Calculated properties

## gallium aluminum antimonide GaAlSb2 (P-4m2)
DFT-PBEsol results
transverse speed of sound in a polycrystal: 2.485 km/s
elastic Debye temperature: 267.8 K

## potassium lithium iodide K3LiI4 (Pm-3m)
DFT-PBEsol results
transverse speed of sound in a polycrystal: 1.435 km/s
elastic Debye temperature: 139.6 K

## Na4H3Cl (Pm-3m)
PET-OMAD-S (machine-learned potential) results
transverse speed of sound in a polycrystal: 3.249 km/s
elastic Debye temperature: 413.1 K

## BaAlGeH (P3m1), -1.6% uniaxial deformation along [0001]
DFT-PBEsol results
transverse speed of sound in a polycrystal: 2.920 km/s
elastic Debye temperature: 350.2 K